DFT results

With PET-OMAD-S (machine-learned potential), we obtain for WMo3SSe7 in Pm (remark: doubtful: it includes the strain energy of another functional's geometry) an E_form of -0.72 eV per atom.
Calculations on AsIn6N5 in P31m, No. 157 (uniaxial [11-20] strain of -2.4%, laterally clamped) with HSE yield a theoretical smallest direct gap of 0.356 eV.
Calculations on Al4NbRu5 in P4/mmm, No. 123 (under an applied pressure of 6 GPa) with r²SCAN yield a V/N of 13.5 Å³/atom.
Calculations on NaCuPS4 in I-4 with GGA-PBEsol yield an E_form of -0.44 eV per atom.
With GGA-PBEsol, we obtain for CoFe6Ni6Pt2V in Cm, No. 8 (remark: doubtful) an avg. NN distance at the V site (12 neighbors) of 2.537 angstrom.
With SCAN+rVV10, we obtain for H4I4SeTe3Ti4 in R3m, No. 160 a CBM effective mass of 0.94 m₀.
With GGA-PBEsol, we obtain for Mn3Pt5 in P2/m, No. 10 (-1% biaxial strain parallel to (001)) a V/N of 14.1 Å³/atom.
Calculations on Mg2Hg2ZnSe5 in Imm2 (on the lattice of Mg2Cd2ZnSe5) with PET-MAD-S 1.6 (machine-learned potential) yield a bulk modulus B of 52 GPa.
Calculations on InN2Ti6Tl in P4/mmm, No. 123 with vdW-DF2 yield an E_form of -0.68 eV per atom.
With r²SCAN, we obtain for NbW5 in C2/m, No. 12 a V/N of 16.2 Å³/atom.
With HSE, we obtain for BiS3ScSe2Sn2 in Cm, No. 8 (+3.6% biaxial (001) strain at constant perpendicular cell length) a theoretical smallest direct gap of 1.183 eV.
With rev-vdW-DF2, we obtain for Hf2ZrSnS8 in P1 (at 0.5 GPa) (remark: doubtful) a CBM effective mass of 0.49 m₀.